Calculated properties

crystal  case  method  remark  activation barrier for the back reaction starting from separately adsorbed products [eV]  ETS − E(gas-phase reactant) [eV]
the reaction SiHCl3* → SiHCl2* + Cl* on Si-terminated IrSi(011) (axes b < a < c) precovered with 2.5 CH2CHCH2 per nm²  1.57 nm² cell  RPBE//rev-vdW-DF2  the barrier may be too high, as the path starts above the reactants' lowest state; the layer rearranges into a higher form than its reference, and a lower one may exist; the saddle is mainly another motion than the bond's breaking; further bonds break past the saddle  1.44  1.51